First-principles data

1. Ta3V3O13 (Cm), S on the O site (S_{O}) (site 12 of 13), 1 out of 26: sX-LDA M_tot per cell 8 Bohr magnetons, largest local spin magnetic moment μ_spin 1.932 Bohr magnetons
2. YbFe2Ge2 (I4/mmm): PBEsol+SOC (remark: 4f moments left out) average DOS within approximately ±0.4 eV of the Fermi level 0.878 states/eV per atom, largest local spin magnetic moment μ_spin 1.830 Bohr magnetons, max. abs. orbital moment on a single atom 0.059 Bohr magnetons
3. Sr6N2OF3 (C2/m), neutral N self-interstitial (N_{i}), 36-atom supercell: HSE06 average DOS within approximately ±0.4 eV of the Fermi level 0.000 states/eV per atom
4. Ta2MoW2CrN6 (C2/m): MS-B86bl (remark: doubtful: it includes the strain energy of another functional's geometry) energy relative to the composition-weighted average of Ta2Mo3CrN6 and Ta2W3CrN6 in their C2/m forms 2.675 meV atom⁻¹
5. Nb2Co7 (C2/m), (001) surface, 11.7 Å film: HSE03 (remark: doubtful: the cells may be in different spin or electronic states, so their differences needn't come from the stated change) magnetization M 1.2 μB/atom
6. SnPt3Se8 (P-3m1), neutral Se vacancy (site 1 of 4), 36-atom cell, from the pure elements: HSE06+D3(BJ) (remark: doubtful: it includes the strain energy of another functional's geometry) energy of formation 2.5 eV
7. Cu2CdSiS4 (Pmn21), Pt substituting for Si, 1 in 4: LDA (remark: doubtful: it includes the strain energy of another functional's geometry) substitutional energy 2.9 eV
8. FeCo7 (P-6m2), (11-20) surface, 3.7 Å thick layer: PET-OMat-S (machine-learned potential) γ_surf 2.5 J/m^2
9. KAuI4 (P21/c), neutral interstitial H atom (H_{i}), 24-atom supercell, elemental reference states: r2SCAN+rVV10 (remark: doubtful: it includes the strain energy of another functional's geometry) energy of formation 0.7 eV
10. NbSe2 (P63/mmc), Hf substituting for Nb (site 1 of 2), 1 in 12: HSE06+D3(BJ) average DOS within approximately ±0.4 eV of the Fermi level 0.473 states/eV per atom
11. Co2CuAl3 (P4/mmm), (110) surface, 6.0 Å thick layer: PBEsol+DMFT largest lasting magnetic moment of any d shell in the paramagnetic regime 0.434 Bohr magnetons, maximum short-time (τ = 0) d-shell moment 1.408 Bohr magnetons, quasiparticle mass renormalisation 1.629
12. Al2AsSb (Fdd2): PBEsol average volume per atom 26 Å^3/atom
13. Nb2Cu, thin (001)-oriented layer, ~9 Å thick: v2-sregTM average DOS within approximately ±0.2 eV of the Fermi level 1.048 states/eV per atom
14. TiRhPdGa (I-4m2), Pb on the Ga site (Pb_{Ga}), 1 out of 8: optB86b-vdW (remark: doubtful: it includes the strain energy of another functional's geometry) substitutional energy 1.8 eV
15. WS2O (Cmme): vdW-DF3-opt1 average volume per atom 23 Å^3/atom
16. Mo7Ni (Im-3m), neutral Mo vacancy (V_{Mo}) (next to 8 Mo), 32-atom host supercell, Mo-rich regime: r2SCAN+SOC energy of formation 2.9 eV
17. Ge3As2P (C2/m), 2D form, layer number N = 1: r2SCAN+D3(BJ) average nearest-neighbor distance ⟨dNN⟩ 2.388 Å, distance between the outermost atomic planes 4.815 Å, unit-cell edge length a 3.707 Å, unit-cell parameter b 21.59 Å
18. Ga4Se3S (Pmc21), neutral Ga vacancy (V_{Ga}) (site 3 of 4), 32-atom supercell: r2SCAN+D3(BJ) avg. 1NN radial relaxation around the defect (+ outward, − inward) -0.247 Å, largest displacement of a host atom 1.255 Å
19. CaRhSb2 (P4/nmm), (100) surface, 10.8 Å film: HSE12 (remark: doubtful: it includes the strain energy of another functional's geometry) γ_surf 0.7 J/m^2
20. Ir2Co5 (C2/m): r2SCAN average DOS within approximately ±0.2 eV of the Fermi level 0.797 states/eV per atom, DOS spin polarization near EF -63.50 %, largest local spin magnetic moment μ_spin 2.040 Bohr magnetons
21. Au3SnSb2 (I4/mmm), (100) surface, 8.0 Å thick layer: HISS calculated band gap Eg 0.0 eV
22. Sn5Ge3Si4 (P3m1): GFN1-xTB (tight binding) K0 62 GPa
23. CaMgSb (I4/mmm), (100) surface, 4.4 Å thick layer: LDA E_vac − E_CBM 2.9 eV
24. YFe4Ge2 (P42/mnm), (100) surface, 3.6 Å thick layer: HSE06 calculated band gap Eg 0.0 eV